Simulation summary

According to r²SCAN, Zr₅Ru [P4/mmm] has a bare Drude plasma energy of 4.34 eV, an unscreened plasma energy (minimum over polarisation directions) of 2.73 eV, a lowest bulk plasmon energy of 16.84 eV, an αs (opaque sample) of 38 %, a light transmittance τv of a 10 nm layer of 21 % and a hyperbolic spectral bandwidth Δ(ħω) of 0.00 eV.
According to r²SCAN, La₃Au₄Al₂ [C2/m] has a bare Drude plasma energy of 3.33 eV, an unscreened plasma energy (minimum over polarisation directions) of 2.73 eV, a lowest bulk plasmon energy of 12.35 eV, a negative of the ratio of the real to the imaginary part of the permittivity at 633 nm of 0.41, an αs (opaque sample) of 39 % and a light transmittance τv of a 10 nm layer of 32 %.
At the r²SCAN level, Ti₃Pd₄ [R3̄] shows a bare Drude plasma energy of 2.50 eV, an unscreened plasma energy (minimum over polarisation directions) of 2.19 eV, a lowest bulk plasmon energy of 10.29 eV, an αs (opaque sample) of 44 %, a light transmittance τv of a 10 nm layer of 24 % and a hyperbolic spectral bandwidth Δ(ħω) of 0.00 eV.
According to r²SCAN, La₂RuRh₃Sb₄ [P4̄m2] has a bare Drude plasma energy of 3.31 eV, an unscreened plasma energy (minimum over polarisation directions) of 2.12 eV, a lowest bulk plasmon energy of 15.60 eV, a negative of the ratio of the real to the imaginary part of the permittivity at 633 nm of 0.00, an αs (opaque sample) of 49 % and a light transmittance τv of a 10 nm layer of 31 %.
At the r²SCAN level, MoPt2Ge2Si [Pmc21] shows a bare Drude plasma energy of 3.46 eV, an unscreened plasma energy (minimum over polarisation directions) of 2.37 eV, a lowest bulk plasmon energy of 20.29 eV, an αs (opaque sample) of 52 %, a light transmittance τv of a 10 nm layer of 23 % and a hyperbolic spectral bandwidth Δ(ħω) of 0.00 eV.
At the r²SCAN level, Ca₂CuGa₂ [C2/m] shows a bare Drude plasma energy of 3.17 eV, an unscreened plasma energy (minimum over polarisation directions) of 2.25 eV, a lowest bulk plasmon energy of 12.44 eV, a negative of the ratio of the real to the imaginary part of the permittivity at 633 nm of 0.44, an αs (opaque sample) of 39 % and a light transmittance τv of a 10 nm layer of 31 %.
At the r²SCAN level, Sr₂ZnAl₇ [P4̄m2] shows a bare Drude plasma energy of 4.15 eV, an unscreened plasma energy (minimum over polarisation directions) of 1.85 eV, a lowest bulk plasmon energy of 12.80 eV, an αs (opaque sample) of 40 %, a light transmittance τv of a 10 nm layer of 13 % and a hyperbolic spectral bandwidth Δ(ħω) of 0.00 eV.
According to r²SCAN, TiCr₂Mn [F4̄3m] has a bare Drude plasma energy of 4.01 eV, a lowest bulk plasmon energy of 9.72 eV, a negative of the ratio of the real to the imaginary part of the permittivity at 633 nm of 0.08, an αs (opaque sample) of 42 %, a light transmittance τv of a 10 nm layer of 23 % and an average imaginary part of the interband relative permittivity (800–2500 nm) of 41.
At the r²SCAN level, Rb₂AgPdF₆ [Fm3̄m] shows a bare Drude plasma energy of 1.96 eV, a lowest bulk plasmon energy of 1.26 eV, a width Δ(ħω) of the transparency band above the plasmon of 0.00 eV, an αs (opaque sample) of 73 %, a light transmittance τv of a 10 nm layer of 66 % and an average imaginary part of the interband relative permittivity (800–2500 nm) of 1.8.
At the r²SCAN level, Pd₉CuIn₂ [P4/mmm] shows a bare Drude plasma energy of 4.00 eV, an unscreened plasma energy (minimum over polarisation directions) of 3.76 eV, a negative of the ratio of the real to the imaginary part of the permittivity at 633 nm of 0.51, an αs (opaque sample) of 32 %, a light transmittance τv of a 10 nm layer of 26 % and a hyperbolic spectral bandwidth Δ(ħω) of 0.00 eV.
According to r²SCAN, Ta5NbC6 [C2/m] has a bare Drude plasma energy of 7.26 eV, an unscreened plasma energy (minimum over polarisation directions) of 7.16 eV, a negative of the ratio of the real to the imaginary part of the permittivity at 633 nm of 0.92, an αs (opaque sample) of 31 %, a light transmittance τv of a 10 nm layer of 46 % and an average imaginary part of the interband relative permittivity (800–2500 nm) of 17.
At the r²SCAN level, Ba₂Au₇Zn [P4̄m2] shows a bare Drude plasma energy of 4.10 eV, an unscreened plasma energy (minimum over polarisation directions) of 3.10 eV, a negative of the ratio of the real to the imaginary part of the permittivity at 633 nm of 0.43, an αs (opaque sample) of 41 %, a light transmittance τv of a 10 nm layer of 36 % and a hyperbolic spectral bandwidth Δ(ħω) of 0.00 eV.
According to r²SCAN, NiPtCu [P4/nmm] has a bare Drude plasma energy of 6.20 eV, an unscreened plasma energy (minimum over polarisation directions) of 5.65 eV, a negative of the ratio of the real to the imaginary part of the permittivity at 633 nm of 0.68, an αs (opaque sample) of 28 %, a light transmittance τv of a 10 nm layer of 23 % and a hyperbolic spectral bandwidth Δ(ħω) of 0.00 eV.
According to r²SCAN, W₂Ni₅Ir₂ [P1̄] has a bare Drude plasma energy of 3.04 eV, an unscreened plasma energy (minimum over polarisation directions) of 2.80 eV, an αs (opaque sample) of 35 %, a light transmittance τv of a 10 nm layer of 13 %, a hyperbolic spectral bandwidth Δ(ħω) of 0.00 eV and an average imaginary part of the interband relative permittivity (800–2500 nm) of 66.
According to r²SCAN, LaMg₂Ga [Cmcm] has a bare Drude plasma energy of 1.95 eV, an unscreened plasma energy (minimum over polarisation directions) of 1.86 eV, a lowest bulk plasmon energy of 11.79 eV, a negative of the ratio of the real to the imaginary part of the permittivity at 633 nm of 0.33, an αs (opaque sample) of 38 % and a light transmittance τv of a 10 nm layer of 18 %.
According to r²SCAN, Mn3Pt [I4/mmm] has a bare Drude plasma energy of 3.41 eV, a lowest bulk plasmon energy of 10.91 eV, an αs (opaque sample) of 48 %, a light transmittance τv of a 10 nm layer of 24 % and an average imaginary part of the interband relative permittivity (800–2500 nm) of 29.